First-principles data

Sc₂O₂Se (P3̄m1) was studied in MACE-MPA-0 (machine-learned potential) (remark: without LO-TO splitting), where its maximum zone-center phonon frequency (no LO-TO splitting) equals 441 cm-1.